Computed values

We ran MACE-MPA-0 (machine-learned potential) on monoclinic Mn4PSb2As (Pm, monoclinic) and found that its energy of mixing from Mn4PAs3 and Mn4PSb3 in the Pm structure is 65.55 meV/atom.